Simulation summary

Crystal; Space group; Theory; Compression modulus [GPa]
Ga3AuTh2; #187; r²SCAN; 102
GdCrO4; I41/amd; r2SCAN+U; 133
MnMgBi2O6; #14; r2SCAN+U; 118
NaPt3Si2; Imm2; r²SCAN; 137
BeNiP; #62; r²SCAN; 151
MnNiF6; #148; r2SCAN+U; 40
Bi2Pd3Ca; #12; r²SCAN; 74
GaMg2; #190; r²SCAN; 52
Fe2Mn13; #113; r²SCAN; 78
zircon-type HfSiO4; -; r²SCAN; 237
HoLiGe; #189; r²SCAN; 66
Sn4Na3S8; #12; r2SCAN+rVV10; 48
NdPd2Ge; Pnma; r²SCAN; 117
NbAlCa2O6; #14; r²SCAN; 189
Ta3B2; #127; GGA-PBEsol; 277
CuTa; #129; r2SCAN+rVV10; 193